Simulation summary

| Crystal | Space group | Case | Functional | Remark | Result |
|---|---|---|---|---|---|
| homogeneous gas-phase protolytic reaction between AlF3 and HCOOH producing Al(HCOO)F2 and HF | - | - | ωB97X-D3(BJ) | - | entropy of the singlet transition state relative to the separated reactants at 298 K and 1 bar -158.1 J/(mol K); ZPE contribution to ΔH‡ relative to the separated reactants on the singlet surface 1.2 kJ mol⁻¹ |
| bare Cu(111) | - | inhibitor layer of butanoic acid (bound by nPrCOOH → C4H7O2* + ½ H2), 1.48 nm² cell | r2SCAN+rVV10 | this method missed its lab check on layers' densities and losses | incremental reaction energy per molecule from 4 to 4.7 molecules per nm² -1.08 eV; incremental reaction energy per molecule from 4.7 to 5.4 molecules per nm² -1.15 eV; incremental reaction energy per molecule from 5.4 to 6.1 molecules per nm² -0.45 eV; incremental reaction energy per molecule from 6.1 to 6.7 molecules per nm² 0.44 eV |
| amorphous InGaZnO4 of low density (4.75 g/cm³) | - | In atom (bonded to 5 O; to 4 O without the defect; 2.97 Å from the defect) at an O vacancy (charge +2; the missing O was bonded to 1 In and 1 Ga; nearest metals In at 2.4 Å, Ga at 2.5 Å, In at 3.0 Å, Ga at 3.3 Å and Zn at 3.3 Å) | LAK on r2SCAN geometries | such values missed their lab check, which had only other elements; a learned potential made the glass; includes a lasting rearrangement of the glass | QCC C_Q for In-115 -257 MHz |
| a-InZnO (In:Zn = 1:3) | - | O atom (bonded to 4 Zn at 1.89 to 2.02 Å), quenched sample no. 3, free of defects | LAK on r2SCAN geometries | such values missed their lab check; a learned potential made the glass | ¹⁷O quadrupolar coupling constant C_Q 1.85 MHz |
| overlayer of H atoms on the mixed Ni/Si termination of NiSi(010) (axes chosen so that b < a < c) | - | slab cell with a surface area of 1.16 nm² | rev-vdW-DF2 | not checked against measurements; the surface itself rearranges; at best metastable in rev-vdW-DF2; may be far too high, as forms that rebuild the surface were set aside | E_f per adsorbate at 20.8 nm⁻² (average, referenced to H2(g)) -0.06 eV |
| the 180° domain wall on (10-10) in wurtzite BN | - | the zigzag inversion boundary IDB* | HSE06 on r2SCAN+rVV10 geometries | not checked against measurements; the path didn't fully converge | Peierls energy barrier for one-step translation of the whole domain wall 1700.5 mJ/m² |
| the gas-phase ion-pair formation e⁻ + HfF2Cl2 → HfFCl2⁺ + F⁻ + e⁻ | - | - | r2SCAN-D4//ωB97X-D3(BJ) | not checked against measurements | thermochemical reaction threshold ΔE(0 K) 11.46 eV |
| gas-phase reaction LaCl2Br → LaCl2 + Br | - | - | a collision-limit estimate on ωB97M(2)//PBE0-D3(BJ) | not checked against measurements | upper-limit estimate of log10(k∞ / s⁻¹) at T = 200 °C -33.8; upper-limit estimate of log10(k∞ / s⁻¹) at T = 300 °C -25.0; upper-limit estimate of log10(k∞ / s⁻¹) at T = 400 °C -18.9 |
| gaseous ZrCl4(PH3) | - | name: tetrachloro(phosphine)zirconium | PBE0-D3(BJ)//ωB97X-D3(BJ) | not checked against measurements | vertical ionization energy 10.16 eV; adiabatic ionization potential 9.49 eV; vertical first electron affinity 1.06 eV; adiabatic electron affinity 1.49 eV; vertical detachment energy of the anion 1.92 eV |
| bare (110) face of InP | - | O atom (bonded to P and 2 In of the surface) of reacted O3 (split into 3 × O (on In and P)), surface coverage 0.68 nm⁻² | r2SCAN ΔSCF on r2SCAN+rVV10 geometries | not checked against measurements; other products may be lower | BE(O 1s) − BE(O 1s, O bonded to O in O3 gas) -6.02 eV; initial-state (IS) contribution to the O 1s core-electron binding energy (CEBE) shift from O bound to another O atom in gaseous O3 -2.76 eV; screening contribution to the O 1s binding energy shift vs. O bonded to O in gaseous O3 -3.26 eV |
| BHOC(CH3)(CHC(CH3)(O)) adsorbed on Ir(211) | - | - | optB88-vdW//rev-vdW-DF2 | the same calculation in rev-vdW-DF2 missed its lab check | ΔEf [BH3(g)/H2O(g)/CH4(g)/H2(g) reference] 1.00 eV |
| rutile TiO2 supercell (8 formula units) with 1 Al substituting for Ti and 1 F for O | - | (110) film with in-plane lattice fixed to MoO2, most favorable arrangement found, P1 symmetry, a ≤ b in the ideal rutile frame | GGA-PBEsol | the same calculation in PBEsol on the r2SCAN+rVV10 structure missed its lab check | aa component of the electronic dielectric tensor 5.69; high-frequency relative permittivity ε∞ in the b direction 5.64; optical dielectric constant along the c axis 7.05 |
| Si-Si scission by HF(aq) (Si model cluster: SiH2(OH)-Si(SiH3)3) | - | 3 additional explicit H₂O, etchant at 1 mol L⁻¹, associative reaction path | r2SCAN-D4/SMD//B3LYP-D4 | this method missed its lab check | Gibbs energy change ΔG for forming the prereaction complex from the separated reactants at 25 °C 13.7 kJ mol⁻¹; relative Gibbs free energy of TS1 (Si-F bond forming and 2 H transfers, 25 °C, separated reactants set to zero) 46.8 kJ mol⁻¹; ΔG of the first intermediate (adduct) vs. separated reactants at 25 °C 41.9 kJ mol⁻¹; ΔG of the second intermediate vs. separated reactants (bond broken, new group bound to the center, 25 °C) 36.2 kJ mol⁻¹; product-complex free energy at 25 °C, referenced to the free reactants -75.9 kJ mol⁻¹ |
| tetragonal copper dialuminide (CuAl2) | I4/mcm, No. 140 | freestanding 0.57-nm-thick (110)-oriented thin film, [001] transport at 300 K, 5-atomic-layer slab with two Al-terminated surfaces, each cleaved 1.35 Å above the underlying Al layer, top side carrying an ordered Cl adlayer of 4.9 × 10¹⁴ atoms/cm² | PBEsol on rescaled r2SCAN geometries | not checked against measurements | ballistic-limit G/W (chemical potential shift Δμ = -0.2 eV) 3.22 G₀/nm; ballistic-limit G/W (chemical potential shift Δμ = -0.1 eV) 4.01 G₀/nm; ballistic-limit G/W (chemical potential shift Δμ = +0.1 eV) 4.60 G₀/nm; ballistic-limit G/W (chemical potential shift Δμ = +0.2 eV) 4.23 G₀/nm |
| In-Ga-Zn oxide (amorphous, 2:1:1 metal atomic ratio) | - | In atom (bonded to 6 O; 3.03 Å from the defect) at interstitial H (charge -1; as a hydroxyl; nearest metals Zn at 2.4 Å, Ga at 2.9 Å, In at 2.9 Å, In at 2.9 Å and In at 3.0 Å) | r²SCAN | not checked against measurements; a learned potential made the glass; it may ionize in a larger cell; metals trap two of the electrons, and in HSE06 such forms are almost never as stable as charge +1; without the cell's charged background, about 0.2 eV higher per unit of positive charge; with the core hole its sign may differ | ΔEB(In 1s, initial state) with respect to the pristine-film In average -0.50 eV; initial-state In 1s core-level binding energy shift relative to the same atom in the defect-free structure -0.24 eV |
| gaseous CaF2 | - | name: calcium difluoride | ωB97M-V//ωB97X-D3(BJ) | - | Ca 4s character of the added electron's orbital in the geometry-optimised anion 62 %; fraction of the relaxed anion's excess-electron orbital outside the occupied free-atom shells 36 %; √⟨r²⟩ of the excess-electron orbital at the anion's equilibrium structure 3.2 Å |
| Ti in place of one Co atom in the top plane of the ferromagnetic Co(0001) surface | - | - | rev-vdW-DF2 | - | height of Ti relative to the top atomic plane of the clean surface 0.22 Å; off-centre displacement of the titanium atom 0.22 Å; nearest Ti–Co separation 2.52 Å; net Bader charge of Ti 1.12 e; change in the slab's magnetic moment -4.5 μB; largest shift in a host atom's position 0.04 Å |
| 4H-silicon carbide | - | Zn_{C} center, hexagonal C position in the 4H lattice, charge q = +1, 3 unpaired e⁻, free-carrier scattering omitted, defects at 1E20/cm3, directional avg. | PBEsol (partly with r2SCAN force constants) + T-matrix and Boltzmann transport | the same calculation in r2SCAN missed its lab check on dopants that give free carriers; the defect's scattering is probably a little low; leaves out scattering by the defect's spin or reorientation; from a small supercell, whose images affect the defect strongly | κ_lat at 300 K with boundary scattering (L = 20 nm) 23.7 W m⁻¹ K⁻¹; κ_lat at 300 K with boundary scattering (L = 100 nm) 48.6 W m⁻¹ K⁻¹; κ_lat at 300 K with boundary scattering (L = 1000 nm) 80.1 W m⁻¹ K⁻¹ |
| amorphous SiO2 with 4.1 OH per nm² | - | reaction O-[C4H12NSi]* + MoCl5 → O-MoCl4* + [C4H12NSi]Cl at a full inhibitor layer of bis(dimethylamino)dimethylsilane (bound by SiMe2(NMe2)2 + H* → SiC4H12N* + C2H7N; 2.1 per nm²), less one molecule per cell,, 1.45 nm² cell | r2SCAN+rVV10 | not checked against measurements; one patch of a glass that a learned potential made; the reference layer relaxed to a lower form; the slab has a lower form | apparent barrier (transition state vs. separated reactants) 1.42 eV; activation barrier relative to the adsorbed state 2.23 eV; adsorbed-product state energy with respect to the isolated reactants -0.30 eV; reaction energy from the separated reactants to the separated products 0.13 eV |
| the gas-phase reaction PH2(tBu) + NH3 → PH(tBu)(NH2) + H2 | - | - | PBE0-D3(BJ) | not checked against measurements; the barrier from the reactants' complex may be much higher | apparent enthalpy barrier of the single step at 298 K, relative to infinitely separated reactants 230.6 kJ mol⁻¹; ΔS_act at 298 K, 1 bar (one step, reactants at infinite separation) -155 J/(mol K) |
| gas-phase reaction MoO2Cl → MoO2 + Cl | - | - | a collision-limit estimate on r2SCAN-D4//PBE0-D3(BJ) with Lindemann falloff | not checked against measurements | upper bound on the rate constant as log10(k/s⁻¹), 300 °C, 100 Pa N2 -27.7 |
| hexagonal tantalum nitride (TaN) | P-6m2, No. 187 | ruthenium interstitial migration | r²SCAN | - | net Bader charge of the Ru atom in the transition state -0.68 e; magnetic moment of Ru at the transition state 0.0 Bohr magnetons; relaxation volume at the saddle point 23.5 Å3; closest Ru-N contact in the saddle-point configuration 2.04 Å; closest Ru-Ta contact in the saddle-point configuration 2.31 Å |
| a-InGaO (In:Ga = 1:1) | - | In atom (bonded to 6 O at 2.11 to 2.25 Å), quenched sample no. 1, free of defects | r²SCAN | such values missed their lab check, which had only other elements; a learned potential made the glass | QCC C_Q for In-115 -142 MHz; asymmetry parameter η of the electric field gradient tensor 0.86 |
| an adlayer of atomic Cl on Si-terminated TaSi2(10-12) | - | 1.53 nm² cell | rev-vdW-DF2 | not checked against measurements; the surface itself rearranges; at best metastable in rev-vdW-DF2 | E_f per adsorbate at 9.2 nm⁻² (average, referenced to Cl2(g)) -1.92 eV |